DFT results

According to r2SCAN, orthorhombic SrZnO2 (strontium zinc oxide) (Pnma) has an absolute value of eQV_zz/h at the zinc nucleus of 12.9 MHz and a highest-frequency Zn NQR line of 3.87 MHz.
According to r2SCAN, tetragonal Zn4Pd8Sr (I4/mmm) has an absolute value of eQV_zz/h at the zinc nucleus of 11.3 MHz and a highest-frequency Zn NQR line of 3.39 MHz.
At the r2SCAN level, tetragonal Sn4GaAg3Sr2 (P-4m2) shows a CIELAB lightness L* of 79, an a* value of -1, a CIE b* of 4 and a chroma in the CIE L*a*b* colour space of 4.
According to r2SCAN, monoclinic Sr2SeO4F2 (C2/c) has a splitting of the top two valence bands of 0.24 eV.
At the r²SCAN+rVV10 level, rhombohedral HgK3Cs3Cl8 (R-3m) shows a calculated energy band gap of 3.26 eV.
At the r²SCAN+rVV10 level, hexagonal InY2RbS4 (P-6m2) shows a V/N of 26.1 Å^3/atom.
At the r2SCAN level, monoclinic AgCa2Si2 (C2/m) shows a 3d-projected local density of states at the Fermi level per eV per calcium atom of 0.24, a 4d-projected local density of states at the Fermi level per eV per silver atom of 0.066 and a 3p-projected local density of states at the Fermi level per eV per silicon atom of 0.42.
At the r²SCAN+rVV10 level, Ba3GaI2 (C2/m) shows a calculated energy band gap of 0.00 eV.
At the r2SCAN level, orthorhombic Au3CuSr4 (Pmm2) shows a Cu-site Vzz of -3.50 ×10²¹ V/m², a quadrupole asymmetry parameter for copper of 0.95, an absolute value of eQV_zz/h at the copper nucleus of 18.6 MHz and a highest-frequency Cu NQR line of 10.6 MHz.
At the r2SCAN level, monoclinic Al3CuPt (P21/m) shows an unscreened Drude ħω_p of 5.89 eV, a minimum unscreened plasma energy over polarizations of 5.13 eV, a lowest plasmon energy of 17.38 eV, a −Re(ε)/Im(ε) at a wavelength of 633 nm of 0.39, a solar absorptance of an opaque sample of 35 % and a light transmittance τv of a 10 nm layer of 29 %.
At the r2SCAN level, Al2S3 (Fddd) shows a formation energy relative to the convex hull of 56 meV per atom, an atomisation energy per atom of 4.40 eV per atom and a crystallographic density Dx of 2.78 g/cm^3. As measured, Al2S3 (P61) has a cohesive energy of 4.59 eV per atom (heats of formation). As measured, Al2S3 (wurtzite, P63mc) has a density of 2.55 g/cm³.
At the r²SCAN+rVV10 level, Cs5TaO4Cl2 (Amm2) shows a DOS effective mass md* of the conduction band of 0.47 m₀, a NC (300 K) of 8e+18 cm⁻³, an energy separation to the next conduction band of 0.86 eV, an effective mass (holes) of 8.3 m₀, a density of states effective mass of holes of 14 m₀ and an effective valence band density of states (300 K) of 1.3e+21 cm⁻³.